DFT results

According to HSE06@PBE, RbAuSe in Cmcm has a calculated lowest direct bandgap of 2.848 eV.
According to SevenNet-0 (machine-learned potential), cubic strontium hafnium oxide in Pm-3m has a shear modulus (VRH average) of 96.44 GPa, an E_Hill of 242.8 GPa, a c11 of 337.0 GPa, a c12 of 83.20 GPa, a c44 of 80.17 GPa and an isotropic Poisson ratio (VRH) of 0.259. As measured, SrHfO3 (orthorhombic perovskite, Pnma) has a shear modulus of 87.9 GPa (ceramic, 298 K, 91% dense, ultrasonic pulse-echo) and a Young's modulus of 220 GPa (ceramic, 298 K, 91% dense, ultrasonic pulse-echo).
At the r2SCAN meta-GGA level, Ca3Cu2O4Cl2 in I4/mmm (uniaxial [001] strain of +1.2%) shows a ⟨ε⊥⟩ of -0.119 %.
At the PBE+D3(BJ) level, InGaZnO4 in R3m shows a V/N of 12.1 Å^3/atom.
At the DFT (PBE) level, lead zinc fluoride (PbZnF4) in Cmmm (constrained to the CdZnF4 lattice) shows a calculated lowest direct bandgap of 3.547 eV.
According to MACE-MPA-0 (machine-learned potential), scandium gallium nitride (Sc3GaN) in Pm-3m has a V/N of 16.8 Å^3/atom.
According to DFT (PBE), Sr2CoMnO5 in P4/mmm (+1.2% uniaxial strain along [001]) has a V/N of 12.7 Å^3/atom.
According to GFN1-xTB (tight binding), Mo3ReS5Se3 in Cm has a density of states within about 0.4 eV of the Fermi energy of 0.258 states/eV per atom.